With DFT (r2SCAN), we obtain for an O atom (bonded to 2 In and 2 Ga; 3.30 Å from the defect) at an O vacancy holding one H (charge -1; as H on metal; the missing O was bonded to 2 In and 1 Zn; nearest metals In at 1.9 Å, In at 2.0 Å, In at 2.6 Å, Ga at 3.2 Å and Ga at 3.3 Å) in amorphous InGaZnO4 (cooled at 270 K/ps) (remark: such values missed their lab check; a learned potential made the glass; metals trap two of the electrons, and in HSE06 such forms are almost never as stable as charge +1; includes a lasting rearrangement of the glass) a C_Q(¹⁷O) of 3.22 MHz and an EFG asymmetry parameter η of 0.76.
Calculations on Mo(C6H6)2 adsorbed on a full inhibitor layer of acetic acid (bound by AcOH + OH* → C2H3O2* + H2O; 3.4 per nm²) on amorphous SiO2 with 4.1 OH per nm² (1.45 nm² cell) with r2SCAN+rVV10 (remark: one patch of a glass that a learned potential made; the slab has a lower form) yield a nearest-neighbour distance from the molecule's H to inhibitor O of 2.49 Å, a precursor Mo height above the top non-hydrogen atom of the undisturbed layer of 0.7 Å and a Q_Bader(adsorbate) of 0.02 e.